{"compound": "triclinic BaCu(CO₃)₂", "space_group": "P1̄", "method": "r2SCAN meta-GGA", "electron effective mass [mₑ]": 14.00}
{"compound": "monoclinic RbK₂AgF₆", "space_group": "P2₁/c", "method": "r2SCAN meta-GGA", "electron effective mass [mₑ]": 15.00}
{"compound": "triclinic C₃₂H₃₀O₈S₂", "space_group": "P1̄", "method": "r2SCAN+rVV10", "electron effective mass [mₑ]": 4.20}
{"compound": "rhombohedral Rb₈OBr₃Cl₃", "space_group": "R3̄m", "method": "r2SCAN+rVV10", "electron effective mass [mₑ]": 0.53}
{"compound": "rhombohedral NaTlS₂", "space_group": "R3̄m", "method": "r2SCAN meta-GGA", "electron effective mass [mₑ]": 0.43}
{"compound": "monoclinic UVCl₆", "space_group": "C2/m", "method": "r2SCAN+U+rVV10", "electron effective mass [mₑ]": 47.00}
{"compound": "half-Heusler ScPdBi", "space_group": "F-43m", "method": "r2SCAN meta-GGA", "electron effective mass [mₑ]": 0.72}
{"compound": "Cu2MgSiSe2S2", "space_group": "C2", "method": "r2SCAN meta-GGA", "electron effective mass [mₑ]": 0.23}